We ran HISS on the (101) surface of PdAuIn4 (P4/mmm) (11.1 Å film) and found that its calculated energy gap is 0.00 eV.
We ran r²SCAN on Ca$_2$Pb$_2$Te$_3$S (I4/mmm, no. 139) and found that its θ$_D$ from elastic constants is 217.0 K.
We ran AM05 on a neutral V$_\text{La}$ center in Li$_2$LaBiSe$_4$ (P2/m, no. 10) (32-atom cell) and found that its cell spin magnetic moment is 0.985 μ_B and its highest spin magnetic moment among all atomic sites is 0.185 μ_B.
When LaRuSn (C2/m) is calculated with PET-OMAD-S (machine-learned potential), the bulk elastic modulus is 77 GPa.
We ran PBEsol+DMFT on a neutral H$_\text{i}$ center in SrNiTeO$_6$ (P312, no. 149) (27-atom cell) and found that its largest paramagnetic-state d-shell local moment at long times is 0.954 μ_B and its largest instantaneous d-shell moment m$_{inst}$ is 1.317 μ_B.
When the Sr$_2$SbBr(11$\bar{2}$0) surface (R$\bar{3}$m, no. 166) (4.7 Å film) is calculated with BEEF-vdW, the VBM depth below vacuum is 4.01 eV.
We ran r²SCAN on the Fe$_2$Co$_3$Ge(10$\bar{1}$0) surface (P$\bar{3}$m1, no. 164) (10.3 Å film) and found that its average DOS within approximately ±0.2 eV of the Fermi level is 0.350 states/eV per atom, its near-E$_F$ spin polarization is -7.55 % and its highest spin magnetic moment among all atomic sites is 3.269 μ_B.
When a Sb$_\text{Se}$ center (site 1 of 9) in ordered HfSe$_{1.8}$Te$_{0.2}$ (P3m1, no. 156) (1 in 27) is calculated with rMS-RPBEl, the average DOS within approximately ±0.4 eV of the Fermi level is 0.205 states/eV per atom.